| Formula | Space group | Method | ΔH_f [eV atom⁻¹] |
|---|---|---|---|
| Ti₃ON₃ | I4̄3m | r2SCAN | -2.08 |
| MgGeSb2 | I-42d | r2SCAN+rVV10 | -0.11 |
| SnBaS₂ | P2₁/c | r2SCAN+rVV10 | -1.53 |
| strontium yttrium tantalate (Sr₂YTaO₆) | Fm3̄m | r2SCAN | -3.40 |